Calculated properties

DFT-r2SCAN gives Na_Si in zircon-type hafnium silicate (remark: this charge state isn't settled) a Q_Bader(Na), q = +1 of 0.85 e.

DFT-r2SCAN predicts that Na_Al in ordered AlSb₀.₁₂₅As₀.₈₇₅ [F4̄3m, no. 216] (an ordered alloy, on the 16e site with 4 As neighbours at a mean 2.48 Å) has a Q_Bader(Na), q = -2 of 0.79 e.